According to transition-state theory on optB88-vdW//r2SCAN+rVV10, the reaction Mo(cht)(CO)2* + H2 → Mo(cht)(CO)(H2)* + CO on amorphous Si3N4 with 4.3 NH2 and 4.3 NH per nm², carrying the product of Mo(cht)(CO)3 → Mo(cht)(CO)2* + CO (1.16 nm² cell, gas at 10 Pa) (remark: not checked against measurements; its edge-sharing tetrahedra may be unusually reactive; one patch of a glass that a learned potential made; the slab has a lower form; with estimated vibrations) has a log10 of the rate constant of the reaction from the adsorbed state in s⁻¹ (250 °C) of -7.8.
At the transition-state theory on optB88-vdW//r2SCAN+rVV10 level, the reaction O-H* + MoCl5 → O-MoCl4* + HCl at a full inhibitor layer of ethanol (bound by EtOH + OH* → C2H5O* + H2O; 5.4 per nm²) on amorphous Al2O3 with 7.2 OH per nm² (1.11 nm² cell, gas at 10 Pa) (remark: not checked against measurements; from a constrained structure, not a true saddle; one patch of a glass that a learned potential made; the slab has a lower form; with estimated vibrations) shows a log10 of the rate constant of the reaction from the adsorbed state in s⁻¹ (400 °C) of -1.9.
According to transition-state theory on optB88-vdW//r2SCAN+rVV10, the reaction MoOCl4 → MoOCl3* + Cl* at a full inhibitor layer of acetylacetone (enol) (bound by Hacac → C5H7O2* + ½ H2; 2.7 per nm²), less one molecule per cell, on W (110), bare (1.48 nm² periodic slab, gas held at 10 Pa) (remark: not checked against measurements; with estimated vibrations) has a log10 of the rate constant of the reaction from the adsorbed state in s⁻¹ (400 °C) of 5.3.
At the transition-state theory on optB88-vdW//r2SCAN+rVV10 level, the reaction AlMe2(OiPr) → AlMe(OiPr)* + Me* (AlMe2(OiPr) = isopropoxodimethylaluminium) at a full inhibitor layer of acetic acid (bound by AcOH → C2H3O2* + ½ H2; 6.7 per nm²), less one molecule per cell, on Cu (111), bare (1.48 nm² periodic slab, gas held at 10 Pa) (remark: not checked against measurements; an unconfirmed saddle; the inhibitors move aside, over an unknown barrier; with estimated vibrations) shows a log10 of the rate constant of the reaction from the adsorbed state in s⁻¹ (250 °C) of 2.0.
At the transition-state theory on ωB97M-V//r2SCAN+rVV10 level, the reaction Ru(acac)2(CO)2 → Ru(acac)2(CO)* + CO (Ru(acac)2(CO)2 = bis(acetylacetonato)dicarbonylruthenium) on AlN(0001) surface terminated by NH2 on three quarters of the top Al and by NH3 on the remaining quarter (1.00 nm² periodic slab, gas held at 10 Pa) (remark: r2SCAN+rVV10 missed its lab check on sticking probabilities; crowded by its periodic images; the polar slab has an unscreened field; with estimated vibrations) shows a log10 of the rate constant of the reaction from the adsorbed state in s⁻¹ (250 °C) of -5.2.
According to transition-state theory on rev-vdW-DF2//r2SCAN+rVV10, the reaction [C4H9O3P]H* + HfCl4 → [C4H9O3P]HfCl3* + HCl at a full inhibitor layer of butylphosphonic acid (bound by BuPO3H2 + OH* → PC4H10O3* + H2O; 5.6 per nm²), less one molecule per cell, on Cu2O(100) with a bridging OH density of 5.6 nm⁻², as a model of the native oxide on Cu (1.43 nm² periodic slab, gas held at 10 Pa) (remark: not checked against measurements; from a constrained structure, not a true saddle; the reference layer relaxed to a lower form; with estimated vibrations) has a log10 of the rate constant of the reaction from the adsorbed state in s⁻¹ (250 °C) of -2.8.
According to transition-state theory on ωB97M-V//r2SCAN+rVV10, the reaction O-H* + Ru(EtCp)2 → O-Ru(EtCp)* + EtCpH (Ru(EtCp)2 = bis(ethylcyclopentadienyl)ruthenium) on amorphous Si2N2O with surface coverages of 1.7 nm⁻² for NH2, 3.4 nm⁻² for OH and 3.4 nm⁻² for NH (1.18 nm² periodic slab, gas held at 10 Pa) (remark: r2SCAN+rVV10 missed its lab check on sticking probabilities; its edge-sharing tetrahedra may be unusually reactive; one patch of a glass that a learned potential made; the slab has a lower form) has a log10 of the rate constant of the reaction from the adsorbed state in s⁻¹ (250 °C) of -11.1.
According to transition-state theory on HSE06-D3(BJ)//r2SCAN+rVV10, the reaction O-[C5H13O2Si]* + Ru(EtCp)(dmpd) → O-Ru(EtCp)* + [C5H13O2Si]dmpd (Ru(EtCp)(dmpd) = (2,4-dimethylpentadienyl)(ethylcyclopentadienyl)ruthenium) at a full inhibitor layer of trimethoxy(propyl)silane (bound by Si(nPr)(OMe)3 + H* → SiC5H13O2* + CH4O; 2.8 per nm²) on amorphous SiO2 with 4.1 OH per nm² (1.45 nm² cell, gas at 10 Pa) (remark: not checked against measurements; a structure isn't fully relaxed; from a constrained structure, not a true saddle; one patch of a glass that a learned potential made; the slab has a lower form; with estimated vibrations) has a log10 of the rate constant of the reaction from the adsorbed state in s⁻¹ (250 °C) of -42.6.
According to transition-state theory on optB88-vdW//r2SCAN+rVV10, the reaction Ru(dmpd)2 → Ru(dmpd)* + dmpd* (with further changes of bonds; Ru(dmpd)2 = bis(2,4-dimethylpentadienyl)ruthenium) on bare C54-TiSi2(001) (1.57 nm² cell, gas at 10 Pa) (remark: r2SCAN+rVV10 missed its lab check on sticking probabilities; a higher saddle may lie on the way; crowded by its periodic images; includes a rearrangement of the surface; other bonds change too; the adsorbed molecule has a nearly broken bond; the saddle may be that of another motion; the slab has a lower form; with estimated vibrations) has a log10 of the rate constant of the reaction from the adsorbed state in s⁻¹ (250 °C) of -3.2.
At the transition-state theory on optB88-vdW//r2SCAN+rVV10 level, the reaction Hf(NMe2)4 → C8H23HfN4* + H* (by C-H scission, on the surface's metal atoms; Hf(NMe2)4 = tetrakis(dimethylamido)hafnium) at a full inhibitor layer of butylphosphonic acid (bound by BuPO3H2 → PC4H10O3* + ½ H2; 5.6 per nm²), less one molecule per cell, on bare TiN(100) (1.78 nm² cell, gas at 10 Pa) (remark: not checked against measurements; from a constrained structure, not a true saddle; with estimated vibrations) shows a log10 of the rate constant of the reaction from the adsorbed state in s⁻¹ (250 °C) of -27.3.
At the transition-state theory on rev-vdW-DF2//r2SCAN+rVV10 level, the reaction BuSH → SBu* + H* (by S-H scission; BuSH = butanethiol) on amorphous WO3 with 4.1 OH per nm² (a model of tungsten's native oxide) (1.46 nm² cell, gas at 10 Pa) (remark: this method missed its lab check on sticking probabilities; one patch of a glass that a learned potential made; with estimated vibrations) shows a log10 of the rate constant of the reaction from the adsorbed state in s⁻¹ (250 °C) of 1.8.
According to transition-state theory on rev-vdW-DF2//r2SCAN+rVV10, the reaction RuCp2 → C10H9Ru* + H* (by C-H scission; RuCp2 = bis(cyclopentadienyl)ruthenium) at a full inhibitor layer of acetic acid (bound by AcOH → C2H3O2* + ½ H2; 7.6 per nm²) on Ru (0001), bare (1.57 nm² periodic slab, gas held at 10 Pa) (remark: not checked against measurements; from a constrained structure, not a true saddle; the inhibitors move aside, over an unknown barrier; with estimated vibrations) has a log10 of the rate constant of the reaction from the adsorbed state in s⁻¹ (250 °C) of -48.7.